We ran HSE06+D3(BJ) on Nb₃VS₁₀ in Pm and found that its theoretical smallest direct gap is 0.887 eV. When Li₄SiGeS₆ in Cm is calculated with SOGGA, the theoretical smallest direct gap is 1.322 eV. When an atomically thin sheet of InBr₃ is calculated with HSEsol, the theoretical smallest direct gap is 4.175 eV. When AuAgCl₆ in P312 (at 0.5 gigapascals) is calculated with HSE06, the theoretical smallest direct gap is 1.302 eV. We ran HSE06 on NaAlGeSe₄ in I4̄ (using the AgAlGeSe₄ cell parameters) and found that its theoretical smallest direct gap is 3.180 eV. We ran r2SCAN+D4 on C30H32N2O2 in P-1 (at 1 GPa) and found that its theoretical smallest direct gap is 0.949 eV. We ran HSE06+D3 on C16H12O2 in P21 and found that its theoretical smallest direct gap is 3.725 eV and its hole mass (harmonic mean over directions) is 3.955 m_e. When MgAg2GeS4 in I-42m is calculated with revM06, the theoretical smallest direct gap is 3.587 eV. We ran HSE06 on Sr4Zr3O10 in I4/mmm (-1% uniaxial strain along [110]) and found that its theoretical smallest direct gap is 5.123 eV. When LiAlZr₂O₆ in Pmm2 is calculated with PBEsol, the theoretical smallest direct gap is 2.372 eV. We ran GW (G0W0@HSE06) on TiNBr in R3̄m and found that its theoretical smallest direct gap is 2.473 eV. When Cu2CdSiTe4 in Ama2 (+6.75% shear strain between [100] and [010]) is calculated with r2SCAN0, the theoretical smallest direct gap is 2.022 eV. We ran GW (G0W0@r2SCAN) on Ga2SSe2 in C2/m (on the lattice of Sc2SSe2) and found that its theoretical smallest direct gap is 1.373 eV. When As₂S₇ in P1̄ (using the P₂S₇ cell parameters) is calculated with rev-vdW-DF2, the theoretical smallest direct gap is 1.020 eV. We ran GW (G0W0@HSE06) on InSb₃S₂Te₄ in Pm (ε_biax = +2% in the (001) plane) and found that its theoretical smallest direct gap is 1.057 eV. We ran HSE06 on Pb₂Zn₂SeTe₃ in P3m1 and found that its theoretical smallest direct gap is 1.227 eV. When Al₇PAs₄Sb₂ in R3m is calculated with B3LYP, the theoretical smallest direct gap is 1.753 eV. When Bi₄Te₄SeS in P2/m (-2.25% strain along [010], no Poisson relaxation) is calculated with PBEsol0, the theoretical smallest direct gap is 1.376 eV. When TiGa₂F₈ in C2/m is calculated with rSCAN, the theoretical smallest direct gap is 2.568 eV. When Sb₂AsS₂ in C2/m (ε_biax = +2.25% in the (001) plane) is calculated with HSE06+D3, the theoretical smallest direct gap is 0.725 eV, the energy relative to the unstrained cell is 5.075 meV/atom and the mean in-plane stress, positive in tension is 1.503 GPa. When KLaHfTiO₆ in F4̄3m is calculated with TASK, the theoretical smallest direct gap is 3.405 eV. We ran DD-RSH-CAM on Mg₄ZnSSe₄ in P1 (uniaxial strain ε = -2% along [001]) and found that its theoretical smallest direct gap is 4.075 eV. When Pb₂Zn₂S₃Te in R3m (using the Pb₂Cd₂S₃Te cell parameters) is calculated with HSE06, the theoretical smallest direct gap is 1.608 eV. We ran r2SCAN+D4 on C₆H₅FN₂ in P1̄ (at 3 gigapascals) and found that its theoretical smallest direct gap is 3.626 eV.